Simulation summary

crystal & symmetry & system & method & remark & result \\
\hline
4H-SiC & P63mc & Mn on Si's site, 4H polytype, charge +1, spin 1, on the hexagonal site of Si, about C3v symmetry, nucleus: Mn with 4 C at 1.91 to 1.92 Å, part of the defect and with the most spin & HSE06 & may be spin-contaminated & spin-up minus spin-down electron count in the atom's Voronoi cell 2.759 electrons; spin-up minus spin-down s occupation in the atom's PAW sphere 0.023 electrons; p contribution to the site's PAW-sphere spin magnetisation -0.040 electrons; d-orbital spin population in the atom's PAW sphere 2.710 electrons \\
silicon (Si) & - & H interstitial neighboring a Fe interstitial, charge +2, spin 3/2, about Cs symmetry, nucleus: Fe with 10 Si at 2.42 to 2.81 Å, part of the defect and with the most spin & HSE06 & - & spin-up minus spin-down electron count in the atom's Voronoi cell 2.780 electrons; spin-up minus spin-down s occupation in the atom's PAW sphere 0.016 electrons; p contribution to the site's PAW-sphere spin magnetisation 0.015 electrons; d-orbital spin population in the atom's PAW sphere 2.718 electrons \\
α-quartz SiO2 & P3221 & F on O's site next to interstitial F, charge -1, spin 1/2, about C1 symmetry, nucleus: F with 1 Si at 1.67 Å, part of the defect, 2.8 Å from the atom with the most spin & r2SCAN on HSE06 geometries & this charge is never the stable one & spin-up minus spin-down electron count in the atom's Voronoi cell 0.060 electrons \\
β-silicon nitride & - & Mn dopant on a Si site, charge -2, spin 5/2, about Cs symmetry, nucleus: Si with 4 N at 1.65 to 1.76 Å, 3.13 Å from the atom with the most spin, mean of 2 alike & r2SCAN on HSE06 geometries & - & spin-up minus spin-down electron count in the atom's Voronoi cell 0.016 electrons \\
monoclinic hafnia & P2$_{1}$/c & Mn dopant on a Hf site, charge +1, spin 2, about C1 symmetry, nucleus: Mn with 6 O at 1.84 to 2.07 Å, part of the defect and with the most spin & PBEsol on HSE06 geometries & the ground state is unsure & spin-up minus spin-down electron count in the atom's Voronoi cell 2.765 electrons \\
hafnium orthosilicate (HfSiO$_{4}$) & I4$_{1}$/amd & Hf vacancy, charge -1, spin 1/2, about C1 symmetry, nucleus: Hf with 8 O at 2.09 to 2.28 Å, 4.23 Å from the atom with the most spin & HSE06 & this charge is never the stable one & spin-up minus spin-down electron count in the atom's Voronoi cell 0.000 electrons \\
zinc blende SiGe & - & C interstitial, an ordered alloy, charge -1, spin 1/2, about Cs symmetry, nucleus: Ge with 4 Si at 2.37 to 2.40 Å, 3.72 Å from the atom with the most spin, mean of 2 alike & DD-PBE0 on HSE06 geometries & - & spin-up minus spin-down electron count in the atom's Voronoi cell 0.027 electrons \\
germanium (Ge) & - & single vacancy neighboring a single vacancy, at the measured lattice, charge -2, spin 1, about C2h symmetry, nucleus: Ge with 4 Ge at 2.45 to 2.51 Å, 4.0 Å from the atom with the most spin, mean of 4 alike & r2SCAN on HSE06 geometries & the ground state is unsure; probably depends on the cell's size & spin-up minus spin-down electron count in the atom's Voronoi cell 0.027 electrons \\